First-principles data

## dissociation of adsorbed CH3OH into adsorbed CH3O and H on Cl-precovered Mo(321) (7.2 Cl atoms per nm²), periodic surface cell of 1.11 square nanometres
harmonic transition-state theory on optB88-vdW//rev-vdW-DF2 results
remark: the same calculation in rev-vdW-DF2 missed its lab check on clean surfaces' barriers; any barrier to entering the layer is left out
log10 of the reaction probability per collision from the gas (300 °C, if the layer doesn't block it): 0.0

## the reaction Ru(dmbd)(CO)3* → Ru(dmbd)(CO)2* + CO* on Ru(10-15) precovered with 5.9 CO per nm², 1.69 nm² cell, dmbd: 2,3-dimethylbutadiene
harmonic transition-state theory on RPBE//rev-vdW-DF2 results
remark: any barrier to entering the layer is left out; no saddle, and the path may rise further; may be too fast, as any rise to the separated fragments isn't counted
log10 of the reaction probability per collision from the gas (300 °C, if the layer doesn't block it): -6.7